Crystal, Space group, Method, Imaginary dielectric function ε_2 (interband only) at 0.5 eV, Imaginary dielectric function ε_2 (interband only) at 0.75 eV, Imaginary dielectric function ε_2 (interband only) at 1 eV, Imaginary dielectric function ε_2 (interband only) at 1.25 eV, Imaginary dielectric function ε_2 (interband only) at 1.5 eV, Imaginary dielectric function ε_2 (interband only) at 2 eV
monoclinic AlPt5, C2/m, r2SCAN meta-GGA, 113, 64, 47, 39, 31, 21